Simulation summary

[DFT-PBE] Sn2NiAg5 (Pm), +2.4% biaxial strain in the (100) plane: average DOS within approximately ±0.4 eV of the Fermi level = 0.400 states/eV per atom
[LAK] Sn2HfPb3S9 (Cmmm) (remark: doubtful): average DOS within approximately ±0.4 eV of the Fermi level = 0.186 states/eV per atom
[AM05] KLiMn3Se6 (C2), at 12 GPa: average DOS within approximately ±0.4 eV of the Fermi level = 0.560 states/eV per atom, degree of spin polarisation around EF = -23.56 %, maximum local spin moment = 2.027 μB
[DFT-PBE] Ru3NbO8 (Cmmm), -1.5% uniaxial strain along [100]: average DOS within approximately ±0.4 eV of the Fermi level = 0.569 states/eV per atom, elastic strain energy = 2.164 meV per atom, stress along the uniaxial loading direction (positive for tension) = -2.881 GPa
[DFT (LDA)] Mn2NiSe4 (Fd-3m): average DOS within approximately ±0.4 eV of the Fermi level = 0.674 states/eV per atom, degree of spin polarisation around EF = -5.24 %, maximum local spin moment = 2.878 μB
[DFT-PBE] ordered TiSi0.5Ge1.5 (C222) (remark: doubtful: the average over energy may be far from the value at the Fermi level itself, and can even change the other way): average DOS within approximately ±0.4 eV of the Fermi level = 0.354 states/eV per atom
[DFT-PBE] PbSi5C5Sn (P3m1): average DOS within approximately ±0.4 eV of the Fermi level = 0.128 states/eV per atom
[DFT-PBEsol] Zn2CuO3 (Cm) (remark: doubtful): average DOS within approximately ±0.4 eV of the Fermi level = 0.484 states/eV per atom, degree of spin polarisation around EF = -13.98 %
[WC] MoSi2C3 (P3m1), +0.5% biaxial strain in the (0001) plane: average DOS within approximately ±0.4 eV of the Fermi level = 0.344 states/eV per atom, elastic strain energy = 0.802 meV per atom, avg. in-plane stress (+ = tension) = 2.333 GPa
[PBE+D3] GaAuS2 (P-6m2), on the lattice of AuGaSe2: average DOS within approximately ±0.4 eV of the Fermi level = 0.611 states/eV per atom
[DFT-PBE] pyrochlore iridate Nd2Ir2O7, +4.5% biaxial strain in the (001) plane, other dimensions held (remark: doubtful: the average over energy may be far from the value at the Fermi level itself, and can even change the other way): average DOS within approximately ±0.4 eV of the Fermi level = 0.955 states/eV per atom, degree of spin polarisation around EF = 49.20 %
[DFT-PBE] Sn3Si3C4Ge2 (Cm), +3% biaxial strain in the (001) plane, other dimensions held: average DOS within approximately ±0.4 eV of the Fermi level = 0.121 states/eV per atom
[PBE+D3(BJ)] MoWSe2Te2 (P21/m), -1.6% biaxial strain in the (001) plane: average DOS within approximately ±0.4 eV of the Fermi level = 0.308 states/eV per atom, elastic strain energy = 6.524 meV per atom, avg. in-plane stress (+ = tension) = -2.878 GPa
[revPBE] hexagonal Mg2Ni (P6222), +2.4% biaxial strain in the (10-10) plane: average DOS within approximately ±0.4 eV of the Fermi level = 0.543 states/eV per atom
[r²SCAN+rVV10] Fe3Hf (R-3m): average DOS within approximately ±0.4 eV of the Fermi level = 0.877 states/eV per atom, degree of spin polarisation around EF = -56.04 %, maximum local spin moment = 2.467 μB
[DFT (LDA)] TaSi5C6 (P3m1), +3% biaxial strain in the (0001) plane: average DOS within approximately ±0.4 eV of the Fermi level = 0.174 states/eV per atom
[DFT-PBE] MoIrSiGe (Pmm2), at 6 GPa: average DOS within approximately ±0.4 eV of the Fermi level = 0.542 states/eV per atom
[TPSS] triiron tetraoxide (Fd-3m), -1.6% biaxial strain in the (110) plane (remark: not the ground state): average DOS within approximately ±0.4 eV of the Fermi level = 0.696 states/eV per atom, degree of spin polarisation around EF = -95.22 %, maximum local spin moment = 3.490 μB; vs observed: unstrained Fe3O4 (Fd-3m): ordered moment = 3.82 μB (single crystal, for Fe, 298 K, A (tetrahedral) site, 1.2% Ti, room temperature uncertain)
[DFT (LDA)] Al2Y3 (P42/mnm): average DOS within approximately ±0.4 eV of the Fermi level = 1.166 states/eV per atom
[DFT (LDA)] HfZr3Se8 (Cmmm) (remark: doubtful): average DOS within approximately ±0.4 eV of the Fermi level = 0.458 states/eV per atom
[DFT-PBEsol] ordered Sr5Ge1.5Si1.5 (F222) (remark: doubtful): average DOS within approximately ±0.4 eV of the Fermi level = 0.476 states/eV per atom
[DFT-PBEsol] TiNb2HfO8 (Pm), at 2 GPa: average DOS within approximately ±0.4 eV of the Fermi level = 0.450 states/eV per atom
[DFT-PBE] HfWCr2N4 (P3m1) (remark: doubtful): average DOS within approximately ±0.4 eV of the Fermi level = 0.531 states/eV per atom
[DFT-PBE] Nb5Si3 (P63/mcm), at 6 GPa: average DOS within approximately ±0.4 eV of the Fermi level = 0.685 states/eV per atom
[DFT-PBEsol] Fe3CoPd4Ni4 (Pmm2), +0.8% biaxial strain in the (001) plane: average DOS within approximately ±0.4 eV of the Fermi level = 0.857 states/eV per atom, degree of spin polarisation around EF = -60.38 %, maximum local spin moment = 3.096 μB, elastic strain energy = 1.474 meV per atom, avg. in-plane stress (+ = tension) = 2.216 GPa
[DFT (LDA)] Ga2TaNbN4 (P3m1), P3m1 order with 10% unlike pairs: average DOS within approximately ±0.4 eV of the Fermi level = 0.187 states/eV per atom
[DFT-PBEsol] spinel Ni2MgO4, spins ferromagnetic: average DOS within approximately ±0.4 eV of the Fermi level = 0.530 states/eV per atom, degree of spin polarisation around EF = 87.38 %, maximum local spin moment = 0.747 μB
[PW91] PdMg2 (P6222), on the lattice of Mg2Ni: average DOS within approximately ±0.4 eV of the Fermi level = 0.347 states/eV per atom
[AM05] Fe (I4/mmm): average DOS within approximately ±0.4 eV of the Fermi level = 1.390 states/eV per atom, maximum local spin moment = 1.165 μB; vs observed: Fe (γ (fcc), Fm-3m): ordered moment = 0.7 μB (for Fe, approximate, metastable γ-Fe at low temperature)
[DFT-PBEsol] Co11HfY (Imm2), +1.12% shear strain between [001] and [010]: average DOS within approximately ±0.4 eV of the Fermi level = 1.224 states/eV per atom, degree of spin polarisation around EF = -55.12 %, maximum local spin moment = 1.620 μB, elastic strain energy = 0.255 meV per atom, tangential stress = 0.590 GPa
[DFT-r2SCAN] Pt8Ge3Si5 (Cm), on the lattice of Ni8Ge3Si5: average DOS within approximately ±0.4 eV of the Fermi level = 0.193 states/eV per atom
[DFT-PBEsol] GaVMg14 (Amm2): average DOS within approximately ±0.4 eV of the Fermi level = 0.502 states/eV per atom, degree of spin polarisation around EF = 9.09 %, maximum local spin moment = 2.448 μB